Calculated properties

r2SCAN+rVV10 gives ErHoNCl3 (space group C2/m, #12) an electron effective mass of 1.40 mₑ. r²SCAN predicts that K2CeNpN4 (space group P2/m) has an average volume per atom of 17.3 Å³ per atom. r²SCAN predicts that Pd12La4Si (space group Im-3m, #229) has a position of the reflectivity dip of 670 nm and a reflectance R(λ_dip) of 42 %. r2SCAN+U predicts that VMg30CaO32 (space group P4/mmm, #123) has an energy offset ΔE to the next same-spin valence band of 0.00 eV.